Calculated properties

Q: What does MACE-MPA-0 (machine-learned potential) give for ZrIrZnIn (F-43m) (remark: without LO-TO splitting)?
A: The top optical phonon is 184 cm⁻¹.